Simulation summary

With LDA, we obtain for Rb2ClI [R-3m] a formation enthalpy of -1.93 eV atom⁻¹. Calculations on Fe1 Ni2 Pt1 [Pmmm] (biaxially strained by +1.6% in the (001) plane) with PBEsol yield a longest Ni bond length in the first coordination shell of 2.705 angstrom and a (001) out-of-plane strain of -1.454 %. With SevenNet-l3i5 (machine-learned potential), we obtain for Ta8C5 [R-3m] a VRH shear modulus G of 85.57 GPa, a Young's modulus (Voigt–Reuss–Hill average) of 229.1 GPa, a c11 of 352.6 GPa, a c12 of 163.8 GPa, a c13 of 184.0 GPa and a c33 of 366.3 GPa. With PBEsol, we obtain for H1 N1 Nb1 [Pmn21] a cell volume per atom of 9.2 Å³ per atom. With LAK, we obtain for Fe3 Ni2 Pt1 [P4/mmm] a DOS within ~0.2 eV of E_F of 0.726 states/eV per atom, a spin polarization ratio near the Fermi energy of -63.76 % and a largest atomic spin magnetic moment of 3.225 μ_B. With PBEsol+D3, we obtain for Be3 Cd3 S1 Se5 [P3m1] (biaxially strained by -4.5% in the (0001) plane) a direction-averaged hole mass m_h (harmonic mean) of 0.288 m₀. With r²SCAN, we obtain for MgZnSSe [P3m1] an effective mass of electrons of 0.21 m₀. With PBE, we obtain for mitrofanovite Pt3Te4 a DOS within ~0.2 eV of E_F of 0.333 states/eV per atom.